Q: What does B3LYP-D4/C-PCM with no outer waters give for aqueous [Ga(NH2OH)3(H2O)3]³⁺ (octahedral, singlet, ligand bound by 3 O on N, protonated at amine N ×3; ligand, in any protonation state: hydroxylamine)?
A: The bond length from Ga to the ligand's O on N is 1.961 Å, the shortest Ga–OH2 bond length is 2.034 Å and the maximum Ga–O(water) bond length is 2.043 Å.